Calculated properties

Calculations on N_O near the a-HfO2/a-InGa3Zn2O8 interface (1.9 Å from interface 1 in a-HfO2, coordinated by 3 Hf and 1 Zn) with DFT-HSE06 (remark: one site in one model; a metastable level; this method missed its lab check) yield a 0/-1 CTL referenced to the VBM of amorphous InGa3Zn2O8 of 2.12 eV, a thermodynamic transition level (0/-1), energy below the conduction band minimum of amorphous InGa3Zn2O8 of 0.74 eV, a 0/-1 CTL referenced to the VBM of amorphous HfO2 of 1.57 eV and a thermodynamic transition level (0/-1), energy below the conduction band minimum of amorphous HfO2 of 3.99 eV.
With DFT-r2SCAN, we obtain for Zn on Al's site near the interface of amorphous Al2O3 on amorphous InGa3Zn2O8 (0.2 Å into the amorphous InGa3Zn2O8 from interface 1, at a site bonded to 5 O) (remark: one site in one model; a metastable level in HSE06; the glass itself may hold the carrier; the same calculation in HSE06 missed its lab check) a 0/-1 CTL referenced to the VBM of amorphous InGa3Zn2O8 of 0.18 eV.